* Cu₃Ag (space group C2/m, no. 12): r2SCAN average Bader volume per Cu atom 12.2 Å³, average Bader volume per Ag atom 15.5 Å³
* La₂Ag₅Cl₁₂ (space group P-1, no. 2): r2SCAN+rVV10 N(E_F) 0.24 per eV per atom
* Rb2Zn3O4 (space group C2/c): r2SCAN elastic constant C46 8.7 GPa
* Tl2AgUS4 (space group P2/m): r2SCAN+rVV10 E_above_hull 18 meV per atom, cohesive energy E_c 4.16 eV per atom, ρ 7.54 g/cm^3, SOC-corrected formation energy -0.860 eV per atom